DFT results

We ran r²SCAN+rVV10 on MoO2Cl2 adsorbed on a full inhibitor layer of 3-hexyne (bound by hexyne + H* → C6H11*; 2.8 per nm²) on (0001) surface of wurtzite CoO bearing 5.7 bridging OH groups per square nanometre, representing cobalt native oxide (slab cell with a surface area of 1.40 nm²) and found that its minimum Mo(molecule)–H(inhibitor) distance is 3.16 Å, its h(Mo) of the precursor above the uppermost heavy atom of the unperturbed layer is 1.4 Å and its sum of the Bader net atomic charges over the adsorbed molecule is -0.22 e.